DFT results

crystal  space group  method  calculated VBM–CBM gap [eV]
Ag2InBSe4  #82  r²SCAN  0.94